First-principles data

| Formula | Space group | Theory | Calculated electronic band gap [eV] |
|---|---|---|---|
| MgGa₂TeO₆ | C2/c | HSE06 | 4.27 |
| NaTl₃Ce₂S₆ | C2/m | HSE06 | 1.51 |